Computed values

formula, space group, theory, result
C16H18OS, P-1, r2SCAN+rVV10, field gradient Vzz (O) -15.3 ×10²¹ V/m²; field gradient's asymmetry (O) 0.14; quadrupole coupling size (O) 9.46 MHz; highest NQR line (O) 2.83 MHz; field gradient Vzz (S) -18.4 ×10²¹ V/m²; field gradient's asymmetry (S) 0.99
GeTe2O6, C2/c, HSE06 hybrid DFT, theoretical least direct gap 4.89 eV; theoretical band gap with spin-orbit coupling 4.67 eV; theoretical least direct gap with spin-orbit coupling 4.85 eV
AgCuF5, Cmcm, HSE06 hybrid DFT, theoretical least direct gap 1.35 eV
C14H18O7, P21, r2SCAN+rVV10, volume 9 Å³ per atom
CoPd3Al6, P3m1, r2SCAN meta-GGA, interband ε2 (0.5 eV) 33; interband ε2 (0.75 eV) 25; interband ε2 (1 eV) 16; interband ε2 (1.25 eV) 15; interband ε2 (1.5 eV) 14; interband ε2 (2 eV) 13
Y3RhTe, P21/m, r2SCAN+rVV10, unscreened plasma energy of free electrons 2.26 eV; least unscreened plasma energy over polarisations 1.86 eV; lowest plasmon 13.46 eV; sunlight absorbed by an opaque piece 54 %; daylight through a 10 nm film 44 %; width of hyperbolic range 0.00 eV
Sm2Zn6Ge3, P-62m, r2SCAN meta-GGA, mean Bader basin volume (Sm) 19.4 Å³; mean Bader basin volume (Zn) 15.7 Å³; mean Bader basin volume (Ge) 22.4 Å³
AgS, P63/mmc, r2SCAN meta-GGA, absorption of a small sphere in water (400 to 700 nm) 8.2 μm²/μm³; absorption of a small sphere in water (700 to 1350 nm) 23 μm²/μm³